Compound, Symmetry, Case, Method, Remark, Calculated band gap [eV]
Rb2PbCl4, C2/m, -, HSE, doubtful: it relaxed to a cell whose proportions differ from the given one's by over 8%, 4.35
PdSn4, Ccce, "uniaxial strain ∥ [100]: +3%, transverse dimensions constant", r²SCAN, -, 0.00
Rb2TaNbO6, Imm2, +1.12% [010]/[100] shear strain, DD-RSH-CAM, -, 4.78
Nb3V5Pd, Imm2, -, r²SCAN, -, 0.00
Gd3Pb7, Cmmm, cell parameters taken from Gd3Sn7, HSEsol, -, 0.00
NiPt2Cu3, Pmmm, -, HSE12s, -, 0.00
ScGa2AlN4, Pm, -, r2SCAN0, -, 5.02
PdPt7Sn, Imm2, -, GGA-PBEsol, -, 0.00